First-principles data

At the HISS + one-dimensional multiphonon theory with HSE06 coupling level, the V_N–P_Si pair in β-Si3N4 in P63/m, #176 (nitrogen site having 3 silicon neighbours, mean distance 1.74 Å, excess of spin-up over spin-down worth 0 μB at charge -2 and 1 μB at charge -3) (remark: a lower electronic state was found; it has rearranged away from the named sites; the repulsion is overstated; such values missed their lab check badly, and real capture can be far faster) shows a σn (direct multiphonon, 300 K, q = -2) of 1.6e-20 cm².
At the r²SCAN+rVV10//rev-vdW-DF2 level, the surface reaction Si3H8_ad → SiH3SiH2SiH2_ad + H_ad on Si-terminated NbSi2(10-12) in the presence of 16.9 coadsorbed Nb per nm² (supercell area of 1.53 nm²) (remark: the same calculation in rev-vdW-DF2 missed its lab check on clean surfaces' barriers; the surface itself rearranges; the layer rearranges into a lower form than its reference; the layer is metastable; no saddle, as the path falls straight to the products; a reactant or product has no intact minimum; further bonds break past the saddle) shows a peak energy of the proposed reaction pathway with respect to the gaseous reactant of -2.76 eV.